First-principles data

TaNi3 (I4/mmm) by DFT (r2SCAN) → mass density 12.32 g/cm³, decomposition energy (negative if stable) 29 meV atom⁻¹, energy of cohesion 5.79 eV/atom, density of states at the Fermi energy 0.28 per eV per atom
Sr2MnSiF2 (P63/mmc) by DFT (r2SCAN) → mass density 3.92 g/cm³, energy of cohesion 4.41 eV/atom
Co2ZnNa2O5 (#12), compare: mixture by LDA against the same mixture → E(compound) − E(competing-phase mixture) in DFT-LDA 37 meV atom⁻¹
Co5Na2O10 (#1) by r2SCAN+U → total magnetic moment per atom 0.06 μB per atom